Simulation summary

Calculations on BaCuScS₃ (#63) (element: Ba) with r²SCAN, harmonic yield a square root of the one-axis MSD of barium atoms at 298 K calculated with the r²SCAN functional of 0.101 Å.